Calculated properties

We ran HSE on Ga substituting for B (site 1 of 3) in hP12-WB2 (P63/mmc) (3.12% Ga) and found that its DOS near E<sub>F</sub> (about ±0.4 eV) is 0.220 states/eV per atom.

We ran HSE on the (100) surface plane of YCu<sub>2</sub>Zn (Pnma) (3.4 Å thin film) and found that its work function φ is 3.64 eV.

When a (100) film of Mg2Ru2Sn (about 10 Å thick (on the ordered crystal's own axes), with Zn for the outermost Mg) is calculated with HSE, the calculated band gap is 0.00 eV.

We ran r²SCAN on the (100) surface of Ni2CuIn (I4/mmm) (7.7 Å film) and found that its specific surface energy is 1.66 J/m^2.